Calculated properties

crystal  system  functional  remark  result
H interstitial near the Si(110) interface with SiO2  3.4 Å from interface 2 into the Si, q = +1: bonded to 2 Si, q = -1: bonded to 1 Si  DFT (r2SCAN)  one site in one model; its depth differs with its charge; the same calculation in HSE06 missed its lab check  trap energy E_T − E_V for the +1/-1 transition, referenced to the Si valence band 0.66 eV
an O vacancy near the interface of HfO2/SiO2 on Si(001)  1.1 Å into the amorphous HfO2 from interface 2, the first interface of SiO2 with HfO2, at a site bonded to 3 Hf  HISS  one site in one model; not converged with the cell's size; a lower structure may be missing; the same calculation in HSE06 missed its lab check  trap energy E_T − E_V for the +2/0 transition, referenced to the Si valence band 1.13 eV
H interstitial near the Si(001) interface with Si4O5N2  0.1 Å deep in the Si from interface 1, bonds to 1 N at charge +1 vs. 1 Si at charge -1  HISS  one site in one model; a metastable level in HSE06; the same calculation in HSE06 missed its lab check  trap energy E_T − E_V for the 0/-1 transition, referenced to the Si valence band 1.14 eV